Calculated properties

DFT-r2SCAN predicts that RbMg4Sb3 in P4/mmm has a minimum optical phonon frequency ω_min at the Γ point (imaginary modes negative) of 39.77 1/cm, a κl,avg (300 K) of 1.658 W/(m K), a lattice contribution to the thermal conductivity normal to the c axis at 300 K of 2.236 W/(m K), a κph ∥ c at 300 K of 0.502 W/(m K) and a directionally averaged lattice thermal conductivity at 300 K without isotope scattering of 1.724 W/(m K).

MS-PBEl gives Cu₂HgGeTe₂SSe in Cm (uniaxially strained by +2.4% along [001]) a calculated bandgap of 0.00 eV.

DFT-PBEsol predicts that ordered Si₀.₅Ge₀.₅ in P3m1 has a minimum optical phonon frequency ω_min at the Γ point (imaginary modes negative) of 61.02 1/cm.

HSE06+BSE predicts that ordered Ga₀.₂Al₀.₈N in I4/m (at 8 gigapascals) has a BSE refractive index at 589 nm of 2.316.

DFT-PBEsol predicts that ZrTa₂W in P4/mmm has a D(E) averaged from about 0.2 eV below to about 0.2 eV above EF of 1.288 states/eV per atom, an average electron speed at the Fermi level of 4.057 10⁵ m/s, a G_VRH of 33.80 GPa, a Hill-averaged Young's modulus of 95.28 GPa, a second-order elastic constant C11 of 261.5 GPa and a second-order elastic constant C12 of 156.3 GPa.

DFT-HSE06 gives L12 FePd₃ a D(E) averaged from about 0.2 eV below to about 0.2 eV above EF of 0.359 states/eV per atom, a spin polarization near the Fermi level of -37.39 % and a max. atomic spin moment ms of 3.847 μ_B. Measurements on it find an ordered moment of 3.1 μB (ordered, for Fe).

GAM gives Zr₂GaN in Cm an average volume per atom of 16.4 A^3/atom.

DFT-HSE06 gives SrLaAu₂P₂ in P3̄m1 a formation energy of -1.04 eV/atom.